DFT results

Fr₂Ga₂As₂O (C2/m, no. 12) / r2SCAN+D3(BJ) (remark: doubtful) / total (electronic + ionic) dielectric constant: 11.6